monoclinic Ti2W3Ni in C2 (at 8 GPa) was studied in r2SCAN, where its mean density of states in a window of roughly ±0.2 eV centred on EF equals 0.832 states/eV per atom.

Within PBEsol, hexagonal Hf2Ti2Al3 in P6/mmm (-1.5% uniaxial strain along [1-100]) is found to have a mean density of states in a window of roughly ±0.2 eV centred on EF of 0.523 states/eV per atom, an E_strained − E_unstrained of 2.967 meV atom⁻¹ and a stress along the uniaxial loading direction (positive for tension) of -3.471 GPa.

tetragonal V4Mo3Ni in P4/mmm was studied in r2SCAN, where its mean density of states in a window of roughly ±0.2 eV centred on EF equals 0.817 states/eV per atom, its spin polarisation of the electronic states near the Fermi level equals 19.77 % and its maximum spin magnetic moment on a single atom equals 0.723 μB.

Cu5SnSi in P4/mmm (-3% uniaxial strain along [110]) was studied in PBEsol, where its mean density of states in a window of roughly ±0.2 eV centred on EF equals 0.283 states/eV per atom, its E_strained − E_unstrained equals 3.917 meV atom⁻¹ and its stress along the uniaxial loading direction (positive for tension) equals -2.853 GPa.

Within HSE06, HfWTi2Si4 in Pmm2 (at 12 GPa) is found to have a mean density of states in a window of roughly ±0.2 eV centred on EF of 0.322 states/eV per atom.

Rb2NbBr2I4 in C2/m (+0.5% uniaxial strain along [100]) was studied in PBEsol, where its mean density of states in a window of roughly ±0.2 eV centred on EF equals 0.982 states/eV per atom.

monoclinic NbWCN in Pm (-1% biaxial strain in the (001) plane) was studied in LAK, where its mean density of states in a window of roughly ±0.2 eV centred on EF equals 0.277 states/eV per atom.

Within TM, trigonal BaIrSnO6 in P312 is found to have a mean density of states in a window of roughly ±0.2 eV centred on EF of 0.252 states/eV per atom, a spin polarisation of the electronic states near the Fermi level of 75.81 % and a maximum spin magnetic moment on a single atom of 1.505 μB.

Within r2SCAN, tetragonal Co5Ir in P4/mmm (-1.5% biaxial strain in the (001) plane) is found to have a mean density of states in a window of roughly ±0.2 eV centred on EF of 0.827 states/eV per atom, a spin polarisation of the electronic states near the Fermi level of -57.63 % and a maximum spin magnetic moment on a single atom of 1.991 μB.

Within PBEsol, orthorhombic Mn7Ni in Pmmm (+1.5% biaxial strain in the (001) plane) (remark: doubtful) is found to have a mean density of states in a window of roughly ±0.2 eV centred on EF of 1.262 states/eV per atom, a spin polarisation of the electronic states near the Fermi level of 14.07 %, a maximum spin magnetic moment on a single atom of 1.754 μB, an E_strained − E_unstrained of 3.808 meV atom⁻¹ and a ⟨σ∥⟩ (tension positive) of 3.405 GPa.

UCuP2 in P4/nmm was studied in r2SCAN, where its mean density of states in a window of roughly ±0.2 eV centred on EF equals 0.522 states/eV per atom, its spin polarisation of the electronic states near the Fermi level equals 75.33 %, its Hill-averaged shear modulus GH equals 63.74 GPa, its Young's modulus E in the Hill approximation equals 160.9 GPa, its C11 equals 212.8 GPa and its C12 equals 47.07 GPa.

orthorhombic Cu2Se3 in Cmcm was studied in r2SCAN, where its mean density of states in a window of roughly ±0.2 eV centred on EF equals 0.490 states/eV per atom.

Within rev-vdW-DF2, orthorhombic HgSnS in Cmcm (at 0.5 GPa) is found to have a mean density of states in a window of roughly ±0.2 eV centred on EF of 0.092 states/eV per atom.

V5MnSi2 in P-4m2 (+1.5% uniaxial strain along [001]) was studied in PBEsol, where its mean density of states in a window of roughly ±0.2 eV centred on EF equals 0.703 states/eV per atom, its E_strained − E_unstrained equals 3.342 meV atom⁻¹ and its stress along the uniaxial loading direction (positive for tension) equals 5.864 GPa.

Within r2SCAN, HfIr3 in Pm-3m (at 2 GPa) is found to have a mean density of states in a window of roughly ±0.2 eV centred on EF of 0.655 states/eV per atom, a Fermi velocity averaged over the Fermi surface of 5.118 10⁵ m/s, a Hill-averaged shear modulus GH of 172.7 GPa, a Young's modulus E in the Hill approximation of 436.8 GPa, a C11 of 461.3 GPa and a C12 of 234.1 GPa.

tetragonal TaCo4Al5 in P4/mmm (+0.5% biaxial strain in the (001) plane) was studied in LDA, where its mean density of states in a window of roughly ±0.2 eV centred on EF equals 0.519 states/eV per atom.

Within PBEsol, orthorhombic Hf2TaVGe2 in Immm is found to have a mean density of states in a window of roughly ±0.2 eV centred on EF of 0.448 states/eV per atom.

kotulskite (PdTe) in P63/mmc (+0.75% shear strain between [1-100] and [0001]) was studied in PBEsol+SOC, where its mean density of states in a window of roughly ±0.2 eV centred on EF equals 0.500 states/eV per atom and its Fermi velocity averaged over the Fermi surface equals 5.581 10⁵ m/s.

Within SCAN+rVV10, tetragonal Fe3Co3Pd2 in P4mm is found to have a mean density of states in a window of roughly ±0.2 eV centred on EF of 0.458 states/eV per atom, a spin polarisation of the electronic states near the Fermi level of -44.33 % and a maximum spin magnetic moment on a single atom of 3.134 μB.

Within PBEsol, GeTl2S4 in C2/m is found to have a mean density of states in a window of roughly ±0.2 eV centred on EF of 0.315 states/eV per atom.

FePd6Sb in P4/mmm was studied in r2SCAN, where its mean density of states in a window of roughly ±0.2 eV centred on EF equals 0.536 states/eV per atom, its spin polarisation of the electronic states near the Fermi level equals -44.84 % and its maximum spin magnetic moment on a single atom equals 3.589 μB.

tetragonal Pt5CuP in P4/mmm was studied in LAK, where its mean density of states in a window of roughly ±0.2 eV centred on EF equals 0.709 states/eV per atom.

Within MS-B86bl, inverse Heusler Fe2CoGe (-1% biaxial strain in the (110) plane) is found to have a mean density of states in a window of roughly ±0.2 eV centred on EF of 0.382 states/eV per atom, a Fermi velocity averaged over the Fermi surface of 4.363 10⁵ m/s, a spin polarisation of the electronic states near the Fermi level of 50.85 % and a maximum spin magnetic moment on a single atom of 2.693 μB.

CdSe in Fm-3m was studied in MS2, where its mean density of states in a window of roughly ±0.2 eV centred on EF equals 0.234 states/eV per atom and its Fermi velocity averaged over the Fermi surface equals 3.456 10⁵ m/s.